First-principles data

The (001) surface of W4Mo3 in C2/m (15.6 Å film) was studied in DFT-HSE06, where its calculated band gap equals 0.00 eV. A (10-11) slab of IrCo in R-3m (9.1 Å thick film) was studied in DFT-HSE06, where its calculated band gap equals 0.00 eV. A (001) slab of La2Au in Pnma (9.4 Å thick film) was studied in HSE03, where its calculated band gap equals 0.00 eV. Within HISS, the (100) surface of BeZnGe2As4 in I-42m (13.8 Å film) is found to have a calculated band gap of 0.21 eV. Within HSE12, a (100) slab of WAgCu in I4mm (10.9 Å thick film) is found to have a calculated band gap of 0.00 eV. Within vdW-DF2, a (10-10) film of Zr3Mn3Ge2Si (thickness ≈ 11 Å, indices referred to the ordered cell, Ga substituted for the outermost Ge) is found to have a calculated band gap of 0.00 eV. A (10-10) film of Fe2Ge (about 11 Å thick, with Pt for the outermost Fe) was studied in HSE12s, where its calculated band gap equals 0.00 eV. Within DFT-HSE06, a (100) film of Rh2Ge (slab thickness of about 11 Å) is found to have a calculated band gap of 0.00 eV. Within HISS, a (001) slab of Ca2Ni in Cmcm (7.9 Å thick film) is found to have a calculated band gap of 0.00 eV. Within HISS, a (11-20) slab of NaYTl2Cl6 in R-3 (3.8 Å thick film) is found to have a calculated band gap of 4.46 eV. Within DFT-r2SCAN, Ba2MgBi2 in Cmc2_1 is found to have a calculated band gap of 0.85 eV. Within DFT-r2SCAN, Hf4Ni7PdSn4 in P-43m is found to have a calculated band gap of 0.00 eV. The (100) surface of BaMgAu2Zn in I-4m2 (6.5 Å film) was studied in HISS, where its calculated band gap equals 0.00 eV. RbSe3 in P-1 was studied in GW (G0W0@r²SCAN), where its calculated band gap equals 2.43 eV. Within DFT-r2SCAN, the (100) surface of MgPt2Si2 in C2/m (9.9 Å film) is found to have a calculated band gap of 0.00 eV. ordered Li2CdSiSe0.5S2.5Te in P1 was studied in DFT-HSE06, where its calculated band gap equals 2.69 eV.